DFT results

AlNiCo3Si3 (R3), pair: Co Ni by PET-OMATPES, in a cluster expansion on structures that the potential relaxed and DFT didn't → E_ord (MLIP-CE) -4 meV/atom